We ran RPBE//r2SCAN+rVV10 on the reaction BH3(g) → BH2* + H* (dissociative adsorption) at the two atoms of one dimer (bare Si and bare Si) on otherwise Cl-terminated Si(001)-(2×1) (lateral cell area of 2.36 nm²) (remark: r2SCAN+rVV10 missed its lab check on barriers; a higher saddle may lie on the way; the saddle covers only a later part of the step; the saddle covers only part of the step) and found that its reverse activation barrier Ea(rev) is 0.06 eV.